Simulation summary

HISS+SOC run on Mg4PAsI2 (P2/m) finished: hole eff. mass (directional harmonic avg.) = 0.340 mₑ
MS0 run on ordered FrRb3Te0.5Se1.5 (Fmm2) finished: hole eff. mass (directional harmonic avg.) = 2.041 mₑ, mixing energy relative to FrRb3Te2 and FrRb3Se2 in the P-4m2 structure = 4.989 meV per atom
PBEsol run on Mg3GeC2N6 (C2/m) (remark: doubtful: it relaxed to a cell whose proportions differ from the given one's by over 8%) finished: hole eff. mass (directional harmonic avg.) = 1.074 mₑ, shear modulus (VRH average) = 23.29 GPa, VRH Young's modulus = 63.80 GPa, maximum zone-centre vibrational frequency of the computational cell = 2074 cm-1, mixing energy relative to MgCN2 and MgGeN2 in the R-3m structure = 205.1 meV per atom, Voigt-Reuss-Hill Poisson ratio ν_VRH = 0.370
r²SCAN run on BeZn3S2TeSe (Amm2) finished: hole eff. mass (directional harmonic avg.) = 0.351 mₑ, maximum zone-centre vibrational frequency of the computational cell = 495.2 cm-1, mixing energy relative to BeZn3S2Se2 and BeZn3S2Te2 in the Amm2 structure = -11.38 meV per atom
LAK run on RaPdCl6 (R-3m) finished: hole eff. mass (directional harmonic avg.) = 1.567 mₑ
MN15-L run on NaMgSb (F-43m) finished: hole eff. mass (directional harmonic avg.) = 0.306 mₑ
PBEsol run on CsZnGaF6 (P312) (remark: doubtful) finished: hole eff. mass (directional harmonic avg.) = 5.319 mₑ
r²SCAN+D3(BJ) run on Mg2Al2S2Se3 (P-3m1) finished: hole eff. mass (directional harmonic avg.) = 0.586 mₑ
r²SCAN run on RbLi2InBr4Cl2 (P-1) (remark: doubtful) finished: hole eff. mass (directional harmonic avg.) = 1.980 mₑ
r²SCAN run on La2In2O2Se3S (Pmc21) finished: hole eff. mass (directional harmonic avg.) = 1.342 mₑ
mBEEF run on Cs2LiInI4 (P2/m) (remark: doubtful: it relaxed to a cell whose proportions differ from the given one's by over 8%) finished: hole eff. mass (directional harmonic avg.) = 1.001 mₑ
optPBE-vdW run on Al4P3As (Amm2) finished: hole eff. mass (directional harmonic avg.) = 0.331 mₑ, shear modulus (VRH average) = 46.11 GPa, VRH Young's modulus = 115.5 GPa, Voigt-Reuss-Hill Poisson ratio ν_VRH = 0.252, empirical-model Hv = 6.962 GPa